Computed values

- ordered Sn0.5Ge0.5 (space group P6_3mc), +2.4% equibiaxial strain in (11-20), other strain components zero: PET-OMAD-S (machine-learned potential) (remark: without LO-TO splitting) highest Γ-point phonon frequency 213 cm⁻¹